Computed values

crystal, case, functional, eΦ at an adsorbate coverage of 0.8 per nm² [eV], mean Bader charge per adsorbate at 0.8 per nm² [e], eΦ at an adsorbate coverage of 2.4 per nm² [eV], mean Bader charge per adsorbate at 2.4 per nm² [e], eΦ at an adsorbate coverage of 4.8 per nm² [eV], mean Bader charge per adsorbate at 4.8 per nm² [e]
CH3O on Si-terminated t-MoSi2(112), 1.24 nm² cell, rev-vdW-DF2, 4.44, -0.81, 4.31, -0.81, 4.20, -0.81